Computed values

compound, space group, system, experimental value, functional, remark, result
orthorhombic V2Mg3O8(110), "Cmce, no. 64", -, -, "PET-MAD, on structures that it relaxed and DFT didn't", "on (110), with the saddle 0.90 eV below the gas", "dissociative adsorption barrier of gas-phase H2O (MLIP, on MLIP-relaxed structures) 0.00 eV"
orthorhombic Sc2CuKS4, "Cmcm, no. 63", -, -, "the study of doping limits (r²SCAN, against HSE06's band edges)", -, p-type Fermi level limit above Ev -0.25 eV; EC − EF at the n-type doping limit 0.28 eV
tetragonal Os2WNb5, "P-4m2, no. 115", -, -, r2SCAN, -, cell volume per atom 16.8 A^3/atom
tetragonal Zn23Pt8Ca, "P4/mmm, no. 123", -, -, PBEsol, -, cell volume per atom 14.1 A^3/atom
monoclinic IrLa3O6(001), "P2_1/c, no. 14", -, -, r2SCAN, may be polar, surface energy σ 1.04 J/m²
CaCo7F16, I422, -, -, r²SCAN+U, -, ρ 4.86 g/cc; E_hull (compound itself excluded from the hull) 48 meV atom⁻¹
tetragonal CdPt4BaB2, "I-42m, no. 121", -, -, PBEsol, -, formation enthalpy -0.45 eV atom⁻¹
rhombohedral C49O, "R3m, no. 160", -, -, HSE06, -, ρ 3.57 g/cc; E_hull (compound itself excluded from the hull) 224 meV atom⁻¹
cubic CoReTa2, "Fm-3m, no. 225", -, -, r2SCAN, -, magnetization M 0.42 μB/atom
trigonal Au3V6C4, "P-31m, no. 162", -, -, r2SCAN, -, magnetization M 0.00 μB/atom
rhombohedral CuPt7Y6, "R-3, no. 148", interstitial He atom (He_i), -, r2SCAN, in a cell of 14 atoms, binding energy of a single interstitial He atom -1.68 eV; change in cell volume induced by one extra helium atom 7.2 Å³
tetragonal Rh2NbTi(112), "I4/mmm, no. 139", -, -, r2SCAN, -, electron work function 4.28 eV
monoclinic MoGaO2, "P2/c, no. 13", -, -, r2SCAN, -, ρ 7.13 g/cc; E_hull (compound itself excluded from the hull) 270 meV atom⁻¹; E_coh 4.98 eV atom⁻¹; DOS at the Fermi level 0.19 per eV per atom
orthorhombic PdV2, "Fmmm, no. 69", -, -, r2SCAN, -, cell volume per atom 13.8 A^3/atom
AcTaO4, P21/c, -, -, r2SCAN, -, ρ 8.18 g/cc; E_hull (compound itself excluded from the hull) 99 meV atom⁻¹; E_coh 7.24 eV atom⁻¹
tetragonal Cu3BiSe4(102), "I-42m, no. 121", -, -, the study of adsorption in HSE06+D4 (starting from r²SCAN's structures), -, hydrogen adsorption energy E_ads at the HSE06-D4 level -0.32 eV; sulfur adsorption energy E_ads at the HSE06-D4 level 0.59 eV; difference in adsorption energies ΔE_ads(H) − ΔE_ads(S) from D4-corrected HSE06 -0.91 eV
rhombohedral Ni2Si3P3(02-21), "R-3, no. 148", treated as non-magnetic, -, r2SCAN, -, surface energy σ 1.03 J/m²
tetragonal Zn4PS2Br, "I-4, no. 82", -, -, HSE06, -, calculated energy gap 3.03 eV
tetragonal Sc2VO8P, "I-4m2, no. 119", -, -, r2SCAN, -, elastic shear modulus 69 GPa; elastic modulus 182 GPa
orthorhombic Zn2BaSb2, "Pnma, no. 62", -, -, r²SCAN+rVV10, -, cell volume per atom 27.4 A^3/atom
triclinic V3HgMg4P16O48, "P-1, no. 2", -, -, r²SCAN+U, the magnetic order is undecided, maximum on-site magnetic moment 2.27 μB; magnetisation μ0M 0.12 T; E(lowest non-FM order) − E(FM) 0.0 meV per magnetic atom
Ag4Zn3, I4/mmm, -, -, r2SCAN, -, cell volume per atom 15.8 A^3/atom
tetragonal Bi3O4I, "P4/mmm, no. 123", Pb substituting for Bi (Pb_Bi), -, "the study of a defect (r²SCAN+rVV10, against HSE06's band edges, with one trapped carrier's self-interaction removed)", -, "defect formation energy E_f (EF at midgap, most favorable chemical potentials) 1.34 eV"
cubic La2BaO4, "Fd-3m, no. 227", -, -, r2SCAN, -, formation enthalpy -3.41 eV atom⁻¹
orthorhombic Ti2O3, "Immm, no. 71", -, Ti2O3 (R-3c): bulk modulus 207.6 GPa (adiabatic), r2SCAN, -, bulk modulus 196 GPa
monoclinic CuLu2LiSe4, "P2/m, no. 10", -, -, r²SCAN+rVV10, -, cell volume per atom 22.0 A^3/atom
Ni2Pd3, C2/c, (001) surface, -, r2SCAN, -, electron work function 4.85 eV
Fe2GaV3O12, P-1, -, -, r²SCAN+U, -, bulk modulus 98 GPa
Ta3Re, Immm, -, -, PBEsol, -, elastic shear modulus 98 GPa; elastic modulus 261 GPa
Ba4Sr4Y4Al3SiO17N2F, Cm, -, -, r2SCAN, -, E_hull (compound itself excluded from the hull) 50 meV atom⁻¹
Mg2TiSnAs4, I-42m, -, -, HSE06+D3, -, calculated energy gap 0.65 eV
orthorhombic IrRu2W(001), "Cmcm, no. 63", -, -, r2SCAN, -, surface energy σ 2.87 J/m²